DFT results

Crystal; Case; Theory; Remark; ⁶⁹Ga isotropic HFC constant [MHz]; Gallium-69 principal hyperfine value of least magnitude [MHz]; Principal ⁶⁹Ga hyperfine coupling constant of intermediate magnitude [MHz]; Principal value of A(⁶⁹Ga) with the largest magnitude [MHz]
amorphous In-Ga oxide (In:Ga = 1:2); "Ga atom (neighbours O at 1.86, 1.89, 2.00, 2.03, 2.08 and 2.24 Å; nearest metal Ga at 2.77 Å; 4.28 Å from the defect) at interstitial H (charge 0; as H on metal; nearest metals Ga at 2.0 Å, Ga at 2.7 Å, Ga at 2.8 Å, Ga at 3.0 Å and Ga at 3.1 Å)"; r2SCAN; "a learned potential made the glass; this method's Ga and In couplings were 30 to 70% too small in two measured radicals; the isotropic part lacks core polarization; this form is never the stable one in HSE06"; 17.6; 16.6; 16.7; 19.5
amorphous Ga2O3; "Ga atom (neighbours O at 1.85, 1.86 and 1.90 Å; nearest metal Ga at 2.87 Å; 1.68 Å from the defect) with the most spin in its sphere at an O vacancy (charge +1; the missing O was bonded to 3 Ga; nearest metals Ga at 1.7 Å, Ga at 2.0 Å, Ga at 2.3 Å, Ga at 3.1 Å and Ga at 3.6 Å)"; LAK on r2SCAN geometries; "not checked against measurements; a learned potential made the glass; the isotropic part lacks core polarization; this form is never the stable one in HSE06"; 1966; 1895; 1900; 2104
underdense amorphous InGaZnO4 of density 5.53 g/cm³; "Ga atom (neighbours O at 1.83, 1.84, 1.86 and 1.90 Å; nearest metal Zn at 3.02 Å; 4.4 Å from the defect) at an O vacancy (charge +1; the missing O was bonded to 2 Ga and 2 Zn; nearest metals Zn at 1.8 Å, Ga at 2.1 Å, Ga at 2.4 Å, Zn at 2.6 Å and Ga at 3.1 Å)"; LAK on r2SCAN geometries; "not checked against measurements; a learned potential made the glass; the isotropic part lacks core polarization; this form is never the stable one in HSE06"; 32.8; 29.6; 29.8; 39.0
amorphous Ga-Zn mixed oxide with a molar Ga-to-Zn ratio of 1:1; "Ga atom (neighbours O at 1.84, 1.85 and 1.87 Å; nearest metal Zn at 2.58 Å; 1.48 Å from the defect) with the most spin in its sphere at an O vacancy (charge +1; the missing O was bonded to 2 Ga and 1 Zn; nearest metals Ga at 1.5 Å, Ga at 2.0 Å, Zn at 2.1 Å, Ga at 3.3 Å and Ga at 3.4 Å)"; LAK on r2SCAN geometries; "not checked against measurements; a learned potential made the glass; the isotropic part lacks core polarization; this form is never the stable one in HSE06"; 1430; 1348; 1352; 1590